Simulation summary

LiLuO₆ScTa (space group R3) | an optimally tuned hybrid (PBE-based, with a spin-orbit correction) | excess of the minimum direct energy gap over E_g as predicted by the optimally tuned hybrid: 0.01 eV
silica (space group I4̄3m) | an optimally tuned hybrid (PBE-based) | excess of the minimum direct energy gap over E_g as predicted by the optimally tuned hybrid: 0.20 eV | SR exact-exchange weight from optimal tuning: 39.6 % | position variance ⟨r²⟩ − ⟨r⟩² of the tuning Wannier function: 1.24 Å²